DFT results

1. Mo4S2Te5Se [Pm]: r²SCAN+rVV10 atomic volume 23.2 Å3/atom
2. Al₂CoPt₅Pd [Fmm2]: PBEsol atomic volume 14.0 Å3/atom
3. Ag2HgGeS3Se [Cm]: r2SCAN atomic volume 23.9 Å3/atom
4. ordered Ba₀.₅Sr₀.₅FeRhP₂ [C222]: MS1 atomic volume 18.3 Å3/atom
5. V4Co3Pd3 [Pm]: PBEsol atomic volume 12.5 Å3/atom
6. Fe₃MgO₅ [Cmcm]: PET-OMat-S (machine-learned potential) (remark: not the ground state) atomic volume 10.3 Å3/atom
7. Hf4P5 [I4/m]: TPSS atomic volume 19.4 Å3/atom
8. ordered HfPtS₁.₅Se₂.₅ [Cm]: r²SCAN+D3(BJ) atomic volume 22.1 Å3/atom
9. BaTiBi3 [P63/mmc]: PBEsol atomic volume 30.4 Å3/atom
10. Cs₂Po₅ [C2/m]: r2SCAN atomic volume 46.5 Å3/atom
11. Lu₄NO₃ [Pm3̄m]: r2SCAN atomic volume 12.8 Å3/atom
12. BaMnCoP2 [I-4m2]: HSE06 atomic volume 17.6 Å3/atom
13. Ti4CdCu [Pmmn]: r2SCAN atomic volume 16.7 Å3/atom
14. ordered NbMo₁.₅W₀.₅CrN₂ [I4mm]: r2SCAN (remark: doubtful) atomic volume 12.0 Å3/atom
15. HfZrTi6N8 [Fmmm]: PET-OMat-S (machine-learned potential) atomic volume 10.3 Å3/atom
16. ordered W₁.₅Mo₁.₅Al [Pmm2]: PBEsol atomic volume 15.0 Å3/atom
17. Ag7AuAl6 [Amm2]: r2SCAN atomic volume 16.3 Å3/atom
18. Co₅V [Cmmm]: MACE-MPA-0 (machine-learned potential) atomic volume 11.0 Å3/atom
19. CdAg₂SiS₂Se₂ [Fmm2]: r2SCAN atomic volume 23.9 Å3/atom
20. VSrBaO₄ [Cmcm]: PBEsol atomic volume 13.7 Å3/atom
21. Os₁₂W₂CrNb [P3m1]: SG4 atomic volume 14.2 Å3/atom
22. BiSr₄SbBr₂ [P2₁/m]: HSE06 atomic volume 37.8 Å3/atom
23. PbTe₂ [Pa3̄]: PET-OMat-S (machine-learned potential) atomic volume 39.4 Å3/atom
24. ZnFeSc₂C [C2/m]: PBEsol atomic volume 14.6 Å3/atom